Simulation summary

| Compound | System | Method | Remark | Result |
|---|---|---|---|---|
| individual Nb atom on a free-standing 1H-MoS<sub>2</sub> monolayer in which O occupies one S site of the upper S plane | - | RPBE on r2SCAN+rVV10 geometries | the same calculation in r2SCAN+rVV10 missed its lab check; a lower state that displaces an atom of the sheet isn't counted | maximum binding energy over all sites, relative to the free atom (positive = bound) 2.64 eV; energy of the lowest-energy site referenced to the adatom on the pristine sheet -0.48 eV |
| CH<sub>3</sub>NC(CH<sub>2</sub>)NCH on Ru(10-11) | - | RPBE//rev-vdW-DF2 | the same calculation in rev-vdW-DF2 missed its lab check | formation energy relative to CH<sub>4</sub>(g), NH<sub>3</sub>(g) and H<sub>2</sub>(g) 5.81 eV |
| conversion of surface-bound cyclo[C(CHCH)CCHCHCH] to cyclo[C(CCH)CCHCHCH] by O adatoms, with OH* as co-product, on Rh(211) | - | harmonic transition-state theory on r2SCAN+rVV10//rev-vdW-DF2 | the same calculation in rev-vdW-DF2 missed its lab check on barriers; the slab's lower magnetic state isn't used | log10 k<sub>fwd</sub> (s⁻¹ per site, unit coverages) at 200 °C 0.0; log10 k<sub>fwd</sub> (s⁻¹ per site, unit coverages) at 300 °C 2.4; log10 k<sub>fwd</sub> (s⁻¹ per site, unit coverages) at 400 °C 4.1; log10 k<sub>b</sub> (s⁻¹ per site, unit coverages) at 300 °C -1.8 |
| clean NiSi(010) (Pnma setting, b the shortest axis) | aniline adsorbed, 1.13 nm² surface unit cell | RPBE//r2SCAN+rVV10 | not checked against measurements; the slab has a lower form | molecular E<sub>ads</sub>, negative for exothermic adsorption -0.32 eV |
| amorphous oxide with a metal composition of In:Ga:Zn = 3:1:2 | O atom (bonded to 1 In and 3 Zn; to 2 In and 2 Zn without the defect; 3.75 Å from the defect) at interstitial H (charge +1; as a hydroxyl; nearest metals Zn at 2.2 Å, Ga at 2.5 Å, Ga at 2.8 Å, Zn at 2.8 Å and In at 3.0 Å) | HSE06 on r2SCAN geometries | such values missed their lab check; a learned potential made the glass | electric quadrupole coupling constant C_Q of the O-17 nucleus 1.99 MHz |
| unimolecular decomposition of VO(NH<sub>2</sub>)<sub>2</sub>(g) to V(NH<sub>2</sub>)<sub>2</sub>(g) and O(g) | - | ωB97M-V//ωB97X-D3(BJ) | not checked against measurements; unsure, as CCSD(T) disagrees | bond dissociation energy (BDE) at 0 K 6.38 eV |
| AlH(CH<sub>2</sub>)(CH<sub>3</sub>) + H<sub>2</sub> abstraction channel of the gas-phase H + AlH(CH<sub>3</sub>)<sub>2</sub> reaction | - | transition-state theory with Eckart tunneling on PBE0-D3(BJ)//ωB97X-D3(BJ) | - | log10 of the high-pressure-limit rate constant (cm³ molecule⁻¹ s⁻¹) at 100 °C -12.8; log10 of the high-pressure-limit rate constant (cm³ molecule⁻¹ s⁻¹) at 200 °C -12.4; log10 of the high-pressure-limit rate constant (cm³ molecule⁻¹ s⁻¹) at 300 °C -12.0; log10 of the high-pressure-limit rate constant (cm³ molecule⁻¹ s⁻¹) at 400 °C -11.7 |
| amorphous SiO<sub>2</sub> surface with 2.1 trimethylsiloxy and 2.1 OH groups per nm² | band of the rock of CH3 bonded to Si (mixed with the antisymmetric Si-C stretch of CH3 bonded to Si; motion of the slab's own bonds; the 3rd highest in wavenumber of 3 such; 10 modes per cell), 1.5 nm² supercell | r2SCAN+rVV10 | one small patch, and a learned potential made the glass; less sure, as it couples to atoms that were held | contribution of the assigned motion to the band 58 % |